Calculated properties

| compound | system | functional | magnetisation integrated within the SiH group's atomic spheres at t = 107.41 fs [Bohr magnetons] |
|---|---|---|---|
| initially bare Si(111), with adatoms and rest atoms (2×2), then modified (added H: 2.6 per nm²) | recoil ejection of SiH from the surface, single trajectory, recoil energy 8.937 eV, whole SiH group kicked along the outward surface normal, 3 Si–Si bonds to the surface, group's Si atom 2.86 Å below the topmost atom, 1.54 nm² cell, 0 K | r²SCAN molecular dynamics | 0.28 |